HSE06 run on Li2CdO2 [P-3m1, No. 164] finished: total magnetic moment per atom = 0.00 μB/atom
r2SCAN+rVV10 run on NaCl-type neodymium monoselenide (remark: 4f moments left out) finished: total magnetic moment per atom = 0.00 μB/atom
HSE06 run on ZnBeSi2N4 [Pc, No. 7] finished: total magnetic moment per atom = 0.00 μB/atom
r2SCAN+U run on GaRh2V3O12 [P-1, No. 2] finished: total magnetic moment per atom = 0.00 μB/atom
r2SCAN+rVV10 run on BaYCuTe3 [Cmcm, No. 63] finished: total magnetic moment per atom = 0.00 μB/atom
r2SCAN run on KHgSbS3 [C2/c, No. 15] finished: total magnetic moment per atom = 0.00 μB/atom
r2SCAN run on Sc2TaCo3 [Cmmm] finished: total magnetic moment per atom = 0.36 μB/atom
rev-vdW-DF2 run on Bi2SeS2 [R-3m] finished: total magnetic moment per atom = 0.00 μB/atom